formula  system  theory  remark  result
methylated amorphous SiO2 (a model of SiOCH), with 2.8 Si-CH3 and 1.4 OH per nm²  reaction O-[C3H9Si]* + Si2Cl6 → O-Si(SiCl3)Cl2* + [C3H9Si]Cl at a full inhibitor layer of (dimethylamino)trimethylsilane (bound by SiMe3(NMe2) + H* → SiC3H9* + C2H7N; 0.7 per nm²), 1.45 nm² cell, gas at 10 Pa  transition-state theory on r2SCAN+rVV10  not checked against measurements; an unconfirmed saddle; one patch of a glass that a learned potential made; the slab may have a lower form; with estimated vibrations  log10 of the pre-exponential factor for the reaction from the adsorbed state in s⁻¹ at 400 °C 11.6; decadic logarithm of the rate coefficient in s⁻¹ for reaction out of the adsorbed state at 400 °C -6.3
Ru (0001), bare  reaction [C5H6O2]H* + Hf(MeCp)2Me(OMe) → [C5H6O2]Hf(MeCp)2(OMe)* + CH4 (Hf(MeCp)2Me(OMe) = methoxo(methyl)bis(methylcyclopentadienyl)hafnium) at a full inhibitor layer of acetylacetone (enol) (bound by Hacac → C5H7O2* + ½ H2; 2.5 per nm²), less one molecule per cell,, in-plane cell area 1.57 nm², pressure of the gas 10 Pa  transition-state theory on r2SCAN+rVV10  not checked against measurements; with estimated vibrations  log10 of the pre-exponential factor for the reaction from the adsorbed state in s⁻¹ at 250 °C 10.5; decadic logarithm of the rate coefficient in s⁻¹ for reaction out of the adsorbed state at 250 °C -2.6
a-Si$_{3}$N$_{4}$ slab terminated by NH$_{2}$ (4.3 nm⁻²) and NH (4.3 nm⁻²)  reaction Mo(CO)6 → MoC6O6(NH2)* (in which the surface's Si-N bond parts, with what it took from the surface in brackets) at a full inhibitor layer of 1,2,4-triazole (bound by triazole + NH2* → C2H2N3* + NH3; 3.4 per nm²), less one molecule per cell,, in-plane cell area 1.16 nm², pressure of the gas 10 Pa  transition-state theory on r2SCAN+rVV10  not checked against measurements; its edge-sharing tetrahedra may be unusually reactive; one patch of a glass that a learned potential made; the slab has a lower form; with estimated vibrations  log10 of the pre-exponential factor for the reaction from the adsorbed state in s⁻¹ at 250 °C 12.2; decadic logarithm of the rate coefficient in s⁻¹ for reaction out of the adsorbed state at 250 °C -7.4
W (110), bare  reaction [C2H5O]* + Mo(CO)6 → [C2H5O]Mo(CO)5* + CO at a full inhibitor layer of ethanol (bound by EtOH → C2H5O* + ½ H2; 6.7 per nm²), less one molecule per cell,, in-plane cell area 1.48 nm², pressure of the gas 10 Pa  transition-state theory on r2SCAN+rVV10  not checked against measurements; from a constrained structure, not a true saddle; the reference layer relaxed to a lower form; with estimated vibrations  log10 of the pre-exponential factor for the reaction from the adsorbed state in s⁻¹ at 250 °C 10.0; decadic logarithm of the rate coefficient in s⁻¹ for reaction out of the adsorbed state at 250 °C -24.9
Cu (111), bare  reaction [I]* + Ru(EtCp)2 → EtCp* + [I]Ru(EtCp) (Ru(EtCp)2 = bis(ethylcyclopentadienyl)ruthenium) at a full inhibitor layer of iodoethane (bound by EtI → C2H5* + I*; 2.7 per nm²), less one molecule per cell,, in-plane cell area 1.48 nm², pressure of the gas 10 Pa  transition-state theory on r2SCAN+rVV10  not checked against measurements; an unconfirmed saddle; with estimated vibrations  log10 of the pre-exponential factor for the reaction from the adsorbed state in s⁻¹ at 250 °C 13.9; decadic logarithm of the rate coefficient in s⁻¹ for reaction out of the adsorbed state at 250 °C -5.9
Mo (110), bare  reaction Ru(EtCp)2 → Ru(EtCp)* + EtCp* (Ru(EtCp)2 = bis(ethylcyclopentadienyl)ruthenium) at a full inhibitor layer of 3-hexyne (bound by hexyne → C6H9* + ½ H2; 3.3 per nm²), less one molecule per cell,, in-plane cell area 1.54 nm², pressure of the gas 10 Pa  transition-state theory on r2SCAN+rVV10  not checked against measurements; from a constrained structure, not a true saddle; the inhibitors move aside, over an unknown barrier; with estimated vibrations  log10 of the pre-exponential factor for the reaction from the adsorbed state in s⁻¹ at 250 °C 12.9; decadic logarithm of the rate coefficient in s⁻¹ for reaction out of the adsorbed state at 250 °C -0.3